Computed values

wurtzite AlN (space group P63mc), Ga on Al's site next to Zn on Al's site, charge -1 / DFT-r2SCAN (remark: such values missed their lab check) / initial-state chemical shift of the nitrogen 1s binding energy for one atom 1.2 Å from the centre of the defect, referenced to the perfect lattice -0.68 eV / initial-state chemical shift of the nitrogen 1s binding energy for one atom 2.1 Å from the centre of the defect, referenced to the perfect lattice -0.31 eV / initial-state N 1s core-level binding-energy shift relative to the perfect crystal, averaged over 2 atoms 2.5 Å from the defect center -0.91 eV / initial-state N 1s core-level binding-energy shift relative to the perfect crystal, averaged over 2 atoms 3.1 Å from the defect center -0.28 eV / initial-state chemical shift of the nitrogen 1s binding energy for one atom 3.4 Å from the centre of the defect, referenced to the perfect lattice -0.83 eV